Simulation summary

We ran r²SCAN on lithium- and tantalum-codoped wurtzite AlN, with 16.7% and 16.7% of cation sites occupied, respectively (zero stress, one Al<sub>32</sub>Li<sub>8</sub>Ta<sub>8</sub>N<sub>48</sub> special quasirandom structure (SQS), single-domain) (remark: the same calculation in r2SCAN+rVV10 missed its lab check; uncertain, as one strain is very soft; functionals disagree widely) and found that its piezoelectric constant d33 is 29.8 pm/V. We ran r2SCAN+rVV10 on wurtzite GaN containing 4.17 at.% boron relative to total cations (zero stress, one Ga<sub>46</sub>B<sub>2</sub>N<sub>48</sub> special quasirandom structure (SQS), single-domain) (remark: this method missed its lab check) and found that its piezoelectric constant d33 is 2.4 pm/V, its piezoelectric constant d31 is -1.3 pm/V, its piezoelectric constant d15 is -2.8 pm/V and its piezoelectric constant d33,f of a clamped film (along c) is 1.78 pm/V. When polar orthorhombic (Pca21) Hf<sub>0.5</sub>Zr<sub>0.5</sub>O<sub>2</sub> with Sb on 6.25% of the cation sites and compensating vacancies on 1.56% of the O sites (0 GPa, Hf<sub>15</sub>Zr<sub>15</sub>Sb<sub>2</sub>O<sub>63</sub> quasirandom supercell, single configuration, single domain, 1-axis on the long axis, 3-axis on the polarization vector as defined from cubic fluorite) is calculated with HSE06 (remark: not checked against measurements), the piezoelectric constant d33 is -1.3 pm/V, the piezoelectric constant d31 is -4.3 pm/V, the piezoelectric constant d32 is -1.8 pm/V, the piezoelectric constant d15 is -4.6 pm/V, the piezoelectric constant d24 is 6.4 pm/V and the piezoelectric constant d33,f of a clamped film (along c) is -3.02 pm/V. We ran r2SCAN+rVV10 on wurtzite GaN with Zn on 8.33% of the cation sites and O on 8.33% of the anion sites (zero stress, one Ga<sub>44</sub>Zn<sub>4</sub>N<sub>44</sub>O<sub>4</sub> special quasirandom structure (SQS), single-domain) (remark: this method missed its lab check) and found that its piezoelectric constant d33 is 2.9 pm/V, its piezoelectric constant d31 is -1.5 pm/V, its piezoelectric constant d15 is -3.5 pm/V and its piezoelectric constant d33,f of a clamped film (along c) is 2.14 pm/V. We ran r²SCAN on polar orthorhombic (Pca21) Hf<sub>0.5</sub>Zr<sub>0.5</sub>O<sub>2</sub> with Zn on 9.38% of the cation sites and compensating vacancies on 4.69% of the O sites (0 GPa, Zr<sub>15</sub>Hf<sub>14</sub>Zn<sub>3</sub>O<sub>61</sub> quasirandom supercell, single configuration, single domain, 1-axis on the long axis, 3-axis on the polarization vector as defined from cubic fluorite) (remark: not checked against measurements; linear only in small strains) and found that its piezoelectric constant d33 is -1.3 pm/V, its piezoelectric constant d31 is 0.3 pm/V, its piezoelectric constant d32 is -2.5 pm/V, its piezoelectric constant d15 is 2.1 pm/V, its piezoelectric constant d24 is 11.2 pm/V and its piezoelectric constant d33,f of a clamped film (along c) is -2.11 pm/V. We ran r²SCAN on polar orthorhombic (Pca21) ZrO<sub>2</sub> with Cd on 3.12% of the cation sites and compensating vacancies on 1.56% of the O sites (0 GPa, Zr<sub>31</sub>CdO<sub>63</sub> quasirandom supercell, single configuration, single domain, 1-axis on the long axis, 3-axis on the polarization vector as defined from cubic fluorite) (remark: not checked against measurements) and found that its piezoelectric constant d33 is -1.4 pm/V, its piezoelectric constant d31 is -3.2 pm/V, its piezoelectric constant d32 is -3.3 pm/V, its piezoelectric constant d15 is -3.2 pm/V, its piezoelectric constant d24 is 8.6 pm/V and its piezoelectric constant d33,f of a clamped film (along c) is -3.39 pm/V. When wurtzite BeO with Mg on 16.7% of the cation sites (stress-free, one quasi-random Be40Mg8O48 cell, single domain) is calculated with r²SCAN (remark: not checked against measurements), the piezoelectric constant d33 is 3.7 pm/V, the piezoelectric constant d31 is -1.6 pm/V, the piezoelectric constant d15 is -1.1 pm/V and the piezoelectric constant d33,f of a clamped film (along c) is 2.68 pm/V. When wurtzite Al<sub>0.75</sub>Sc<sub>0.25</sub>N containing 8.33 at.% yttrium relative to total cations (zero stress, one Al<sub>32</sub>Sc<sub>12</sub>Y<sub>4</sub>N<sub>48</sub> special quasirandom structure (SQS), single-domain) is calculated with r²SCAN (remark: the same calculation in r2SCAN+rVV10 missed its lab check), the piezoelectric constant d33 is 17.8 pm/V, the piezoelectric constant d31 is -6.7 pm/V, the piezoelectric constant d15 is -3.1 pm/V and the piezoelectric constant d33,f of a clamped film (along c) is 10.24 pm/V. We ran LDA on polar orthorhombic (Pca21) HfO2 with Al on 6.25% of the cation sites and V on 6.25% of the cation sites (stress-free, one quasi-random Hf28Al2V2O64 cell, single domain, axis 1 the long one and 3 along the polarization as counted from fluorite) (remark: not checked against measurements; uncertain, as one strain is very soft) and found that its piezoelectric constant d33 is -2.6 pm/V, its piezoelectric constant d31 is -5.4 pm/V, its piezoelectric constant d32 is -1.6 pm/V, its piezoelectric constant d15 is -3.2 pm/V and its piezoelectric constant d24 is 10.6 pm/V. When layer-ordered wurtzite AlN with B on 16.7% of cation sites, all in every second (0001) cation layer (no applied stress or strain, Al<sub>40</sub>B<sub>8</sub>N<sub>48</sub> cell, mono-domain) is calculated with r²SCAN (remark: the same calculation in r2SCAN+rVV10 missed its lab check), the piezoelectric constant d33 is 4.6 pm/V, the piezoelectric constant d31 is -1.8 pm/V, the piezoelectric constant d15 is -1.4 pm/V and the piezoelectric constant d33,f of a clamped film (along c) is 3.66 pm/V. We ran PBEsol on wurtzite AlN with Ga on 12.5% of the cation sites and Lu on 12.5% of the cation sites (stress-free, one quasi-random Al36Ga6Lu6N48 cell, single domain) (remark: the same calculation in r2SCAN+rVV10 missed its lab check) and found that its piezoelectric constant d33 is 8.6 pm/V, its piezoelectric constant d31 is -3.6 pm/V, its piezoelectric constant d15 is -3.7 pm/V and its piezoelectric constant d33,f of a clamped film (along c) is 5.68 pm/V. When anion-substituted wurtzite AlN with 2.08 C and 2.08 O atoms per 100 anion sites (no applied stress or strain, Al<sub>48</sub>CN<sub>46</sub>O cell, mono-domain) is calculated with PBEsol (remark: the same calculation in r2SCAN+rVV10 missed its lab check), the piezoelectric constant d33 is 5.8 pm/V, the piezoelectric constant d31 is -2.5 pm/V, the piezoelectric constant d15 is -2.9 pm/V and the piezoelectric constant d33,f of a clamped film (along c) is 4.28 pm/V. We ran HSE06 on wurtzite ZnO containing 75 at.% magnesium relative to total cations (zero stress, one Mg<sub>36</sub>Zn<sub>12</sub>O<sub>48</sub> special quasirandom structure (SQS), single-domain) (remark: the same calculation in r2SCAN+rVV10 missed its lab check) and found that its piezoelectric constant d33 is 19.5 pm/V, its piezoelectric constant d31 is -8.0 pm/V, its piezoelectric constant d15 is -7.2 pm/V and its piezoelectric constant d33,f of a clamped film (along c) is 9.88 pm/V. When polar Pca2₁ HfO<sub>2</sub> with cation-site fractions of 6.25% Gd and 6.25% Nb (0 GPa, Hf<sub>28</sub>Gd<sub>2</sub>Nb<sub>2</sub>O<sub>64</sub> quasirandom supercell, single configuration, single domain, 1-axis on the long axis, 3-axis on the polarization vector as defined from cubic fluorite) is calculated with PBEsol (remark: not checked against measurements), the piezoelectric constant d33 is -2.2 pm/V, the piezoelectric constant d31 is -3.1 pm/V, the piezoelectric constant d32 is -1.9 pm/V, the piezoelectric constant d15 is -2.8 pm/V, the piezoelectric constant d24 is 8.6 pm/V and the piezoelectric constant d33,f of a clamped film (along c) is -3.85 pm/V. When yttrium- and scandium-doped Pca2_1 Hf<sub>0.5</sub>Zr<sub>0.5</sub>O<sub>2</sub> with the two dopants on 3.12% and 3.12% of the cation sites respectively and 1.56% of the O sites vacant for charge compensation (0 GPa, Hf<sub>15</sub>Zr<sub>15</sub>YScO<sub>63</sub> quasirandom supercell, single configuration, single domain, 1-axis on the long axis, 3-axis on the polarization vector as defined from cubic fluorite) is calculated with PBEsol (remark: not checked against measurements), the piezoelectric constant d33 is -2.1 pm/V, the piezoelectric constant d31 is -1.9 pm/V, the piezoelectric constant d32 is -2.3 pm/V, the piezoelectric constant d15 is -2.4 pm/V, the piezoelectric constant d24 is 8.9 pm/V and the piezoelectric constant d33,f of a clamped film (along c) is -3.44 pm/V. We ran r²SCAN on polar orthorhombic (Pca21) Hf<sub>0.75</sub>Zr<sub>0.25</sub>O<sub>2</sub> with La on 6.25% of the cation sites and compensating vacancies on 1.56% of the O sites (0 GPa, Hf<sub>23</sub>Zr<sub>7</sub>La<sub>2</sub>O<sub>63</sub> quasirandom supercell, single configuration, single domain, 1-axis on the long axis, 3-axis on the polarization vector as defined from cubic fluorite) (remark: not checked against measurements) and found that its piezoelectric constant d33 is -1.8 pm/V, its piezoelectric constant d31 is -3.9 pm/V, its piezoelectric constant d32 is -2.4 pm/V, its piezoelectric constant d15 is -4.7 pm/V, its piezoelectric constant d24 is 6.8 pm/V and its piezoelectric constant d33,f of a clamped film (along c) is -3.70 pm/V. When cation-deficient wurtzite Al<sub>0.75</sub>Sc<sub>0.25</sub>N with 4.17% of cation sites vacant to compensate Hf on 12.5% of cation sites (zero stress, one Al<sub>28</sub>Sc<sub>12</sub>Hf<sub>6</sub>N<sub>48</sub> special quasirandom structure (SQS), single-domain) is calculated with r²SCAN (remark: the same calculation in r2SCAN+rVV10 missed its lab check), the piezoelectric constant d33 is 26.8 pm/V, the piezoelectric constant d31 is -8.9 pm/V, the piezoelectric constant d15 is -1.4 pm/V and the piezoelectric constant d33,f of a clamped film (along c) is 15.60 pm/V. When lanthanum- and silicon-doped Pca2_1 Hf<sub>0.5</sub>Zr<sub>0.5</sub>O<sub>2</sub> with the two dopants on 12.5% and 6.25% of the cation sites respectively and 3.12% of the O sites vacant for charge compensation (0 GPa, Hf<sub>13</sub>Zr<sub>13</sub>La<sub>4</sub>Si<sub>2</sub>O<sub>62</sub> quasirandom supercell, single configuration, single domain, 1-axis on the long axis, 3-axis on the polarization vector as defined from cubic fluorite) is calculated with r²SCAN (remark: not checked against measurements; the polar phase is strongly distorted; functionals disagree widely), the piezoelectric constant d33 is 3.7 pm/V and the piezoelectric constant d33,f of a clamped film (along c) is 1.05 pm/V. When lithium- and aluminum-codoped wurtzite ZnO, with 25% and 25% of cation sites occupied, respectively (zero stress, one Zn<sub>24</sub>Li<sub>12</sub>Al<sub>12</sub>O<sub>48</sub> special quasirandom structure (SQS), single-domain) is calculated with HSE06 (remark: the same calculation in r2SCAN+rVV10 missed its lab check), the piezoelectric constant d33 is 10.8 pm/V, the piezoelectric constant d31 is -4.8 pm/V, the piezoelectric constant d15 is -8.8 pm/V and the piezoelectric constant d33,f of a clamped film (along c) is 6.80 pm/V. We ran r2SCAN+rVV10 on polar orthorhombic (Pca21) HfO<sub>2</sub> with Cr on 18.8% of the cation sites and compensating vacancies on 4.69% of the O sites (0 GPa, Hf<sub>26</sub>Cr<sub>6</sub>O<sub>61</sub> quasirandom supercell, single configuration, single domain, 1-axis on the long axis, 3-axis on the polarization vector as defined from cubic fluorite) (remark: not checked against measurements; uncertain, as one strain is very soft) and found that its piezoelectric constant d33 is -4.4 pm/V, its piezoelectric constant d31 is -0.1 pm/V, its piezoelectric constant d32 is -2.4 pm/V, its piezoelectric constant d15 is -10.0 pm/V and its piezoelectric constant d24 is 4.0 pm/V. We ran PBEsol on Pca2₁ ZrO<sub>2</sub> with Ge on 12.5% of cation sites, the dopants filling neighbouring cation planes one after another along a (zero external stress, Zr<sub>28</sub>Ge<sub>4</sub>O<sub>64</sub> periodic cell, one domain, index 1 for the long axis and 3 for the polar axis, pointing along P relative to fluorite) (remark: not checked against measurements) and found that its piezoelectric constant d33 is -2.3 pm/V, its piezoelectric constant d31 is -2.4 pm/V, its piezoelectric constant d32 is -3.2 pm/V, its piezoelectric constant d15 is -3.1 pm/V, its piezoelectric constant d24 is 10.6 pm/V and its piezoelectric constant d33,f of a clamped film (along c) is -4.16 pm/V. We ran LDA on polar orthorhombic (Pca21) Hf0.5Zr0.5O2 with Al on 3.12% of the cation sites, Sc on 3.12% of the cation sites and compensating vacancies on 1.56% of the O sites (stress-free, one quasi-random Hf15Zr15AlScO63 cell, single domain, axis 1 the long one and 3 along the polarization as counted from fluorite) (remark: not checked against measurements) and found that its piezoelectric constant d33 is -2.7 pm/V, its piezoelectric constant d31 is -1.5 pm/V, its piezoelectric constant d32 is -2.4 pm/V, its piezoelectric constant d15 is -1.5 pm/V, its piezoelectric constant d24 is 9.6 pm/V and its piezoelectric constant d33,f of a clamped film (along c) is -4.01 pm/V. We ran r2SCAN+rVV10 on gadolinium- and germanium-doped Pca2_1 ZrO<sub>2</sub> with the two dopants on 12.5% and 6.25% of the cation sites respectively and 3.12% of the O sites vacant for charge compensation (0 GPa, Zr<sub>26</sub>Gd<sub>4</sub>Ge<sub>2</sub>O<sub>62</sub> quasirandom supercell, single configuration, single domain, 1-axis on the long axis, 3-axis on the polarization vector as defined from cubic fluorite) (remark: not checked against measurements; the polar phase is strongly distorted; functionals disagree widely) and found that its piezoelectric constant d33 is -2.7 pm/V and its piezoelectric constant d33,f of a clamped film (along c) is -1.95 pm/V. When wurtzite AlN with Li on 2.08% of the cation sites and Hf on 4.17% of the cation sites (stress-free, one quasi-random Al45Hf2LiN48 cell, single domain) is calculated with HSE06 (remark: the same calculation in r2SCAN+rVV10 missed its lab check), the piezoelectric constant d33 is 7.1 pm/V, the piezoelectric constant d31 is -2.8 pm/V, the piezoelectric constant d15 is -2.7 pm/V and the piezoelectric constant d33,f of a clamped film (along c) is 5.22 pm/V.